Simulation summary

crystal; space group; method; result
Mo2SbAs3O12; No. 6; AMSET without the carriers' screening of phonons (r2SCAN's bands fitted to HSE06's, with spin-orbit coupling); "AMSET electron drift mobility at T = 900 K 1 cm2/V·s; n-type PF_max at 900 K calculated with AMSET 2.0 μW/(cm K²); AMSET-predicted Seebeck coefficient α at 900 K for 10¹⁹ cm⁻³ electron doping -469 uV/K; maximum n-type thermoelectric figure of merit at 900 K for an assumed κL 0.17; AMSET-calculated n-type mobility at 900 K along the axis with the second-highest mobility 2 cm2/V·s; electron POP scattering rate at 900 K (undoped crystal) 614.7 per ps"
Mg2ZnSe2S; No. 36; r2SCAN+rVV10; "shear modulus 21 GPa; Young's modulus of elasticity 56 GPa"